First-principles data

tetragonal InNi2Sc2 (space group P4/mbm, tetragonal) by r²SCAN+rVV10 → calculated band gap 0.00 eV
monoclinic Mg2Si2As3P (space group C2, monoclinic) by r²SCAN → max. principal κL (300 K, BTE, r2SCAN) 18.30 W/mK
stannite Cu2CdSiTe4 (space group I-42m) by r²SCANh → calculated smallest direct gap 1.32 eV, calculated band gap with SOC 1.13 eV, mass per unit volume 5.78 g/cm^3, energy above the convex hull of competing phases -4 meV/atom [observed: density 5.8811 g/cm³ (tetragonal, calculated from X-ray cell)]
ZnAlPSe (space group Pca21), temperature: 900, bands: hse06, carriers: holes, doping: 19 by strained cells' levels (r²SCAN, without spin-orbit coupling) → hole deformation potential 2.3 eV
monoclinic Al7YN8 (021) surface (space group Cm, monoclinic) by r²SCAN → surface energy σ 1.81 J m-2
orthorhombic MgLa2O4 (space group Cmce, orthorhombic) by HSE06 with spin-orbit coupling where it matters, at 300 K → m*_DOS,h (HSE06) 3.16 m_e
monoclinic Zr5MgN6 (space group C2/m, monoclinic) by r²SCAN → Fermi-surface variation of the superconducting energy gap Δ calculated with r2SCAN 41 %, coherence length ξ of the defect-free superconductor calculated with the r2SCAN functional 95 nm, λL (clean limit, r2SCAN) 44 nm, r2SCAN product λ⟨ω²⟩ of EPC constant and mean square phonon frequency 1089 meV², ω_log (r2SCAN) 32.8 meV, pair-breaking current density in the absence of defects 54 MA/cm²
monoclinic IrBa6O2 (space group C2/m, monoclinic) by r²SCAN → formation energy -1.27 eV/atom
orthorhombic Ga7Cu5Ca (space group Imm2, orthorhombic) by r²SCAN → maximum phonon frequency ω_max at the Gamma point (no NAC) 249 cm⁻¹, lowest optical phonon frequency 66 cm⁻¹, Ca vibrational wavenumber (in phase with its own images) 201.8 cm⁻¹
tetragonal In2GeTe (space group I-42d, tetragonal) by r²SCAN → max. principal κL (300 K, BTE, r2SCAN) 5.72 W/mK, relative increase in r²SCAN κ_lat at T = 300 K on removing phonon-isotope scattering 1.18 %
Ba2MgMoO6 (space group Fm-3m) by r²SCAN+rVV10 → shear elastic modulus 86 GPa, Young's modulus of elasticity 213 GPa
triclinic VNb4O12 (space group P1, triclinic) by r²SCAN+U → MFP above which phonons contribute half of κL at 300 K from the Boltzmann transport equation with r²SCAN+U 31.8 nm, 4-phonon to total scattering rate ratio τ_4ph⁻¹/τ_tot⁻¹ for heat-carrying modes (phonon BTE, r2SCAN+U, 300 K) 6.6 %
hexagonal Ta2GeC (space group P6_3/mmc, hexagonal) by r²SCAN → bulk modulus B 225 GPa
V2Al3 (space group P4/m), spin-orbit: if heavy by linear response in r²SCAN → electron-phonon coupling parameter λel-ph 0.45
SrGa2Br6 (space group R3) by r²SCAN+rVV10 → shear elastic modulus 5 GPa, Young's modulus of elasticity 14 GPa
PrCu2Si2 (space group I4/mmm) by r²SCAN → spectral bandwidth of optical hyperbolicity 0.00 eV, metric chroma (C*) 4, L* value 75, CIELAB a* 4, b* component in CIE L*a*b* color space 1, smallest eigenvalue of the plasma frequency tensor 5.22 eV
Mg2Zr5O12 (space group P-1), (2-10) surface by r²SCAN+rVV10 → surface energy σ 1.41 J m-2
monoclinic TiC2O6 (space group P2_1/c, monoclinic) by Boltzmann equation in r²SCAN (remark: relaxed again to a c axis 7% shorter than its try's) → mean relative phonon linewidth at 300 K (BTE, r2SCAN) 8.45 %
tetragonal Ni2CaGe2 (space group I4/mmm, tetragonal) by r²SCAN → calculated band gap 0.00 eV
Si2Te (space group P2/c), temperature: 300 by r²SCAN+rVV10 (remark: without scattering by electrons) → max. principal κL (300 K, BTE, r2SCAN) 15.36 W/mK, average lattice thermal conductivity κL at 300 K without isotope scattering (Boltzmann transport equation, r2SCAN) 8.03 W/mK, aa component of the lattice thermal conductivity tensor at 300 K (BTE with r2SCAN force constants) 15.21 W/mK, κ_lat,b (300 K, BTE, r2SCAN) 1.08 W/mK, lattice contribution to the c-axis thermal conductivity at 300 K from Boltzmann transport theory at the r2SCAN level 6.66 W/mK
monoclinic WSrN3 (space group C2/m, monoclinic) by DD-r²SCANH with spin-orbit coupling → calculated band gap 2.42 eV
hexagonal Al3Ti5C (space group P6_3/mcm, hexagonal), wavelength: 633, thickness: 10 by GGA-PBEsol → smallest eigenvalue of the plasma frequency tensor 2.02 eV, ratio of the two largest principal plasma energies (smaller/larger) 0.41, reflectivity at 633 nm 54 %, plasmonic quality factor −ε1/ε2 at 633 nm 0.00, L* value 80, CIELAB a* -4
orthorhombic Sc2SrTe4 (space group Pnma, orthorhombic) by r²SCAN+rVV10, without spin-orbit coupling, over all directions → me* 0.58 m_e
tetragonal IrGdSi3 (100) surface (space group I4mm, tetragonal) by r²SCAN → surface energy σ 1.33 J m-2